Ba2SmNbO6 (Fm-3m): calculated and measured properties

Density: calculated: r²SCAN 6.49 g/cm³; r²SCANh 6.53 g/cm³ | measured: 6.666 g/cm³